First-principles data

Compound, Symmetry, Functional, Remark, Result, experiment
MgSnO3, R3c, HSE06, -, formation energy from the elements -2.13 eV atom⁻¹, -
LaVF6, "R-3, #148", r2SCAN+rVV10, the magnetic order is undecided, largest site-resolved magnetic moment 1.50 μ_B; saturation magnetization 0.25 T; energy advantage of parallel spin alignment over the best alternative arrangement 0.0 meV per magnetic atom, -
Ti3O, "P6222, #180", r2SCAN, -, mass density 4.87 g/cc; energy above the convex hull of competing phases 38 meV atom⁻¹; cohesive energy Ec 5.72 eV atom⁻¹; density of states at the Fermi energy 0.70 per eV per atom, -
As, P2/m, r2SCAN, -, mass density 4.71 g/cc; energy above the convex hull of competing phases 18 meV atom⁻¹; cohesive energy Ec 2.86 eV atom⁻¹; density of states at the Fermi energy 0.05 per eV per atom, "As (R-3m): cohesive energy 3 eV per atom (0 K); As (gray arsenic (α), R-3m): density 5.73 g/cm³"